1. ZnSe(001)–HfPd<sub>3</sub> interface: r2SCAN with HSE06 band edges (remark: this method failed its lab check) Schottky barrier height for electrons 0.89 eV, Schottky barrier height for holes 1.40 eV
2. cubic LaRh<sub>2</sub>(111) on top of rhombohedral MgAl<sub>2</sub>Se<sub>4</sub>(0001): r2SCAN+rVV10 (remark: this method failed a lab check: work of separation) W<sub>sep</sub> 0.86 J/m²
3. monoclinic SrGa<sub>4</sub>O<sub>7</sub>(100)/cubic CrN(100) heterointerface: r2SCAN+rVV10 with HSE06 band edges hole barrier from SrGa<sub>4</sub>O<sub>7</sub> into CrN -3.37 eV, electron barrier from CrN into SrGa<sub>4</sub>O<sub>7</sub> -0.62 eV
4. P-6m2 NbN(10-10) on P42/mnm IrO2(110): r2SCAN+rVV10 W<sub>sep</sub> 1.49 J/m², shortest film–substrate distance 2.16 Å, contact potential -0.52 eV
5. SiO<sub>2</sub>(110) (I-42d)/monoclinic B<sub>4</sub>C(010) heterointerface: r2SCAN+rVV10 with HSE06 band edges hole barrier from SiO<sub>2</sub> into B<sub>4</sub>C -3.35 eV, electron barrier from B<sub>4</sub>C into SiO<sub>2</sub> 0.69 eV
6. β-Ga<sub>2</sub>O<sub>3</sub>(100)–La<sub>5</sub>Si<sub>3</sub> interface: r2SCAN with HSE06 band edges (remark: this method failed its lab check) Schottky barrier height for electrons 0.08 eV, Schottky barrier height for holes 4.11 eV
7. P4/mbm Ta3B2(100) on R-3m PdCoO2(01-12): r2SCAN+rVV10 W<sub>sep</sub> 4.02 J/m², shortest film–substrate distance 2.03 Å, contact potential -0.80 eV
8. Zn(0001)/AlF<sub>3</sub>(01−12) stack: r2SCAN+rVV10 with HSE06 band edges Schottky barrier height for electrons 1.63 eV
9. amorphous Si0.7B0.3O0.41N0.96 on 4H-SiC: dielectric-dependent PBE0 (remark: a learned potential made the glass) computed dielectric film band gap (E<sub>g</sub>) 5.906 eV
10. orthorhombic AuSn<sub>4</sub>(001) on top of tetragonal TaO<sub>2</sub>(110): r2SCAN+rVV10 W<sub>sep</sub> 1.02 J/m², shortest film–substrate distance 2.22 Å, contact potential 0.63 eV
11. AlRu on amorphous Al2O3: r2SCAN with HSE06 band edges (remark: a learned potential made the glass; doubtful) Schottky barrier height for holes 4.551 eV
12. Fm-3m TaN(100) on P42/nmc ZrO2(001): r2SCAN+rVV10 (remark: this method failed a lab check: work of separation) W<sub>sep</sub> 2.38 J/m²
13. Pt(111) on InTaO4(010) (wolframite structure): r2SCAN+rVV10 (remark: this method failed a lab check: a work of adhesion's change between two substrates) W<sub>sep</sub> 1.49 J/m², min(W<sub>sep</sub>, 2γ_metal) 1.49 J/m², wetting angle 107 deg
14. P-1 HfZrO4(001) [baddeleyite (001)] on Pnma SrCaGe(001): r2SCAN+rVV10 W<sub>sep</sub> 1.43 J/m², shortest film–substrate distance 2.25 Å, interface dipole barrier 1.43 eV
15. P3121 Te(10-10) on P63mc InN(10-10): r2SCAN+rVV10 with HSE06 band edges hole barrier from Te into InN 1.40 eV, electron barrier from InN into Te 1.13 eV
16. tetragonal HfH<sub>2</sub>(101) on top of cubic C(100): r2SCAN+rVV10 shortest film–substrate distance 2.09 Å, interface dipole barrier -1.77 eV
17. P-4m2 AlInAs2(100) [zincblende (110)] on Pbcn CaB2O4(001): r2SCAN+rVV10 with HSE06 band edges hole barrier from AlInAs<sub>2</sub> into CaB<sub>2</sub>O<sub>4</sub> 3.16 eV, electron barrier from CaB<sub>2</sub>O<sub>4</sub> into AlInAs<sub>2</sub> -2.66 eV
18. GaN with an a-Al<sub>0.8</sub>Be<sub>0.2</sub>O<sub>1.4</sub> overlayer: dielectric-dependent PBE0 (remark: a learned potential made the glass) computed dielectric film band gap (E<sub>g</sub>) 7.332 eV
19. a-ZrO<sub>2</sub>–crystalline ZrC interface: r2SCAN with HSE06 band edges (remark: a learned potential made the glass; doubtful) Schottky barrier height for holes 3.323 eV
20. aluminum replacing silicon at the interface of C54 TiSi<sub>2</sub>(010) on Si(001), 1.35×10¹⁴ per cm²: DFT-r2SCAN (remark: an idealized interface; this method failed its lab check) change in n-type Schottky barrier height (doped − undoped) 0.06 eV
21. O in an interstitial position at the interface of a C54-phase TiSi<sub>2</sub>(311) film with Si(111), 1.3×10¹⁴ per cm²: DFT-r2SCAN (remark: an idealized interface; this method failed its lab check) change in n-type Schottky barrier height (doped − undoped) -0.06 eV
22. 6H-SiC(0001)–NiSb interface: r2SCAN with HSE06 band edges (remark: this method failed its lab check) Schottky barrier height for electrons 0.90 eV, Schottky barrier height for holes 2.01 eV
23. orthorhombic YScO<sub>3</sub>(001) on top of cubic Al(110): r2SCAN+rVV10 (remark: an idealized interface; this method failed its lab check) inverse interfacial capacitance density including ionic relaxation 0.6 m²/F, relaxed-ion interfacial contribution to the equivalent oxide thickness 0.2 Å
24. tetragonal ZrSiO<sub>4</sub>(110) on top of cubic Nb(110): r2SCAN+rVV10 (remark: this method missed its lab check) normal component of the film's electronic dielectric tensor 3.83